Simulation summary

r²SCAN gives trigonal ZnGaAlF6 (space group P312) a B/G of 3.11, a longitudinal acoustic velocity of 4.26 km/s, a transverse wave speed cT of 2.02 km/s, an average sound velocity of 2.27 km/s, a Debye temperature θD of 279 K and a minimum lattice thermal conductivity κ_min of 0.78 W/mK. r2SCAN+U predicts that monoclinic Fe2Ge3O8 (space group C2/m) has a largest on-site spin moment (sphere-integrated) of 3.37 μ_B.